DFT results

Formula  Case  Method  Remark  Result
ferroelectric orthorhombic HfO₂  pair made of Al replacing Hf and Sc replacing Hf  HSE  the host may rearrange around Al_Hf–Sc_Hf(0)  association energy (neutral pair from neutral constituents, > 0 is attractive) 1.30 eV
monoclinic ZrO₂  pair made of the Zr vacancy and a H interstitial  HSE  the host may rearrange around v_Zr–H_i(+1); the host may rearrange around v_Zr(0); v_Zr can rearrange into a lower defect  association energy (V_Zr[0] + Hᵢ[+] → (V_Zr-Hᵢ)[+], > 0 is attractive) 1.07 eV